[DFT-r2SCAN] YPdAl in P21/m: nearest neighbours (Pd–Al) = 2.58 Å, nearest neighbours (Y–Pd) = 2.78 Å